Simulation summary

wurtzite GaN (P6₃mc), B incorporated on the Ga sublattice paired with Fe incorporated on the Ga sublattice, μ_tot(q = +1) = 4 μB, μ_tot(q = 0) = 5 μB by DD-r2SCAN + one-dimensional multiphonon theory with HSE06 coupling (remark: may be a broken-symmetry spin state; from an extrapolated curve; such values missed their lab check badly, and real capture can be far faster) -> direct multiphonon capture cross-section at 300 K (hole capture at charge 0) 2.2e-15 cm²